First-principles data

Compound & Symmetry & Case & Functional & Remark & Result \\
\hline
Mo$_6$Co & I4/mmm, no. 139 & - & PBEsol+DMFT & - & maximum long-time d-shell magnetic moment in the paramagnetic phase 1.005 μ_B; maximum short-time (τ = 0) d-shell moment 1.782 μ_B; ratio of the quasiparticle effective mass to the band mass 1.871 \\
TaMn2Ga & P4/mmm & - & PBEsol+DMFT & - & maximum long-time d-shell magnetic moment in the paramagnetic phase 1.220 μ_B; maximum short-time (τ = 0) d-shell moment 2.253 μ_B \\
Nb$_3$NiS$_6$ & P6$_3$22, no. 182 & Mn$_{Ni}$ center, substitution level 1/4 & PBEsol+DMFT & - & maximum long-time d-shell magnetic moment in the paramagnetic phase 4.215 μ_B; maximum short-time (τ = 0) d-shell moment 4.284 μ_B \\
CoPd$_2$Pt & R3m, no. 160 & - & PBEsol+DMFT & - & maximum long-time d-shell magnetic moment in the paramagnetic phase 1.662 μ_B; maximum short-time (τ = 0) d-shell moment 1.967 μ_B; ratio of the quasiparticle effective mass to the band mass 2.817 \\
MgNi$_5$ & Cmmm, no. 65 & - & PBEsol+DMFT & - & maximum long-time d-shell magnetic moment in the paramagnetic phase 0.253 μ_B; maximum short-time (τ = 0) d-shell moment 1.008 μ_B; ratio of the quasiparticle effective mass to the band mass 2.125 \\
LaRhAsO & P4/nmm, no. 129 & Sb$_{As}$ center, substitution level 1/8 & PBEsol+DMFT & - & maximum long-time d-shell magnetic moment in the paramagnetic phase 0.147 μ_B; maximum short-time (τ = 0) d-shell moment 1.215 μ_B \\
Mn$_3$Ge & P6$_3$/mmc, no. 194 & In$_{Ge}$ center, 25% In doping & PBEsol+DMFT & - & maximum long-time d-shell magnetic moment in the paramagnetic phase 1.728 μ_B; maximum short-time (τ = 0) d-shell moment 2.532 μ_B \\
Ru$_2$B$_3$ & P6$_3$/mmc, no. 194 & Br$_{B}$ center (6-fold site), substitution level 1/24 & PBEsol+DMFT & - & maximum long-time d-shell magnetic moment in the paramagnetic phase 0.119 μ_B; maximum short-time (τ = 0) d-shell moment 1.525 μ_B \\
SrAl$_4$O$_7$ & C2/c, no. 15 & Mn$_{Al}$ center (site 1 of 2), substitution level 1/8 & PBEsol+DMFT & - & maximum long-time d-shell magnetic moment in the paramagnetic phase 3.877 μ_B; maximum short-time (τ = 0) d-shell moment 3.951 μ_B \\
Sr$_4$RuGaO$_8$ & Cmmm, no. 65 & neutral Sr$_{i}$ center, 28 atoms per supercell & PBEsol+DMFT & not the ground state & maximum long-time d-shell magnetic moment in the paramagnetic phase 1.697 μ_B; maximum short-time (τ = 0) d-shell moment 2.048 μ_B \\
TiFeSi & Pnma & (010) surface, 3.9 Å film & PBEsol+DMFT & - & maximum long-time d-shell magnetic moment in the paramagnetic phase 0.437 μ_B; maximum short-time (τ = 0) d-shell moment 1.798 μ_B; ratio of the quasiparticle effective mass to the band mass 1.424 \\
WRhPt & Imm2 & (110) surface, 8.9 Å film & PBEsol+DMFT & - & maximum long-time d-shell magnetic moment in the paramagnetic phase 0.090 μ_B; maximum short-time (τ = 0) d-shell moment 1.264 μ_B; ratio of the quasiparticle effective mass to the band mass 1.056 \\
Co$_3$AuSn$_2$ & P-3m1, no. 164 & - & PBEsol+DMFT & - & maximum long-time d-shell magnetic moment in the paramagnetic phase 0.429 μ_B; maximum short-time (τ = 0) d-shell moment 1.431 μ_B; ratio of the quasiparticle effective mass to the band mass 1.775 \\
CoGaGe(001) surface & P4/nmm, no. 129 & 10.9 Å thick film & PBEsol+DMFT & - & maximum long-time d-shell magnetic moment in the paramagnetic phase 0.353 μ_B; maximum short-time (τ = 0) d-shell moment 1.394 μ_B; ratio of the quasiparticle effective mass to the band mass 1.571 \\
Cs$_2$CaMnF$_6$ & Fm-3m, no. 225 & - & PBEsol+DMFT & - & maximum long-time d-shell magnetic moment in the paramagnetic phase 4.921 μ_B; maximum short-time (τ = 0) d-shell moment 4.929 μ_B \\
W$_3$VS$_6$Se$_2$ & Imm2, no. 44 & P$_{S}$ center (next to 3 W), substitution level 1/12 & PBEsol+DMFT & - & maximum long-time d-shell magnetic moment in the paramagnetic phase 0.315 μ_B; maximum short-time (τ = 0) d-shell moment 1.809 μ_B \\
Fe$_3$Co$_2$Pd & P4/mmm, no. 123 & - & PBEsol+DMFT & - & maximum long-time d-shell magnetic moment in the paramagnetic phase 2.501 μ_B; maximum short-time (τ = 0) d-shell moment 2.745 μ_B \\
TaCrB$_4$ & P6/mmm, no. 191 & Cu$_{Cr}$ center, substitution level 1/4 & PBEsol+DMFT & - & maximum long-time d-shell magnetic moment in the paramagnetic phase 0.907 μ_B; maximum short-time (τ = 0) d-shell moment 2.087 μ_B \\
CsCr$_5$S$_8$ & C2/m, no. 12 & Cl$_{S}$ center (site 1 of 4), 12.5% Cl doping & PBEsol+DMFT & not the ground state & maximum long-time d-shell magnetic moment in the paramagnetic phase 3.818 μ_B; maximum short-time (τ = 0) d-shell moment 3.952 μ_B \\
HfMoCN & P31m, no. 157 & Cr$_{Mo}$ center (6-fold site), 11.1% Cr doping & PBEsol+DMFT & - & maximum long-time d-shell magnetic moment in the paramagnetic phase 0.369 μ_B; maximum short-time (τ = 0) d-shell moment 1.939 μ_B \\
SrV2O5 & P21/m & Y substituting for Sr, 1 in 4 & PBEsol+DMFT & - & maximum long-time d-shell magnetic moment in the paramagnetic phase 1.229 μ_B; maximum short-time (τ = 0) d-shell moment 1.734 μ_B \\
WTi$_2$C$_2$Si & P6$_3$/mmc, no. 194 & Ga$_{Si}$ center, substitution level 1/8 & PBEsol+DMFT & - & maximum long-time d-shell magnetic moment in the paramagnetic phase 0.088 μ_B; maximum short-time (τ = 0) d-shell moment 1.562 μ_B \\
HfTiS$_2$ & Imm2, no. 44 & - & PBEsol+DMFT & - & maximum long-time d-shell magnetic moment in the paramagnetic phase 0.084 μ_B; maximum short-time (τ = 0) d-shell moment 1.576 μ_B; ratio of the quasiparticle effective mass to the band mass 1.139 \\
VIr$_3$In$_2$ & P4/mmm, no. 123 & - & PBEsol+DMFT & - & maximum long-time d-shell magnetic moment in the paramagnetic phase 0.343 μ_B; maximum short-time (τ = 0) d-shell moment 1.832 μ_B; ratio of the quasiparticle effective mass to the band mass 1.181 \\
Hf3V2Se9Te & P3m1 & neutral Hf-on-V antisite (next to 3 Se and 3 Te), 45-atom cell & PBEsol+DMFT & - & maximum long-time d-shell magnetic moment in the paramagnetic phase 1.550 μ_B; maximum short-time (τ = 0) d-shell moment 2.295 μ_B \\
MoBr$_3$ & Pmmn, no. 59 & neutral Cu$_{i}$ center, 32 atoms per supercell & PBEsol+DMFT & - & maximum long-time d-shell magnetic moment in the paramagnetic phase 2.190 μ_B; maximum short-time (τ = 0) d-shell moment 2.547 μ_B \\
Mg$_2$RhCoSb$_2$ & C2/c, no. 15 & Ir$_{Rh}$ center, substitution level 1/4 & PBEsol+DMFT & - & maximum long-time d-shell magnetic moment in the paramagnetic phase 0.609 μ_B; maximum short-time (τ = 0) d-shell moment 1.424 μ_B \\
FeIrMnAl & F-43m & - & PBEsol+DMFT & - & maximum long-time d-shell magnetic moment in the paramagnetic phase 2.605 μ_B; maximum short-time (τ = 0) d-shell moment 3.051 μ_B \\
GeTiTe$_3$ & - & neutral Te$_{Ti}$ center in a sheet, 30 atoms per supercell & PBEsol+DMFT & - & maximum long-time d-shell magnetic moment in the paramagnetic phase 0.772 μ_B; maximum short-time (τ = 0) d-shell moment 1.689 μ_B \\
Ti$_2$Co$_4$Al$_3$ & P-3m1, no. 164 & - & PBEsol+DMFT & - & maximum long-time d-shell magnetic moment in the paramagnetic phase 0.341 μ_B; maximum short-time (τ = 0) d-shell moment 1.592 μ_B \\
Rh2CoSe6 & C2/m & - & PBEsol+DMFT & - & maximum long-time d-shell magnetic moment in the paramagnetic phase 0.283 μ_B; maximum short-time (τ = 0) d-shell moment 1.411 μ_B; ratio of the quasiparticle effective mass to the band mass 1.311 \\
VMnRuCo & F-43m, no. 216 & - & PBEsol+DMFT & - & maximum long-time d-shell magnetic moment in the paramagnetic phase 3.424 μ_B; maximum short-time (τ = 0) d-shell moment 3.616 μ_B \\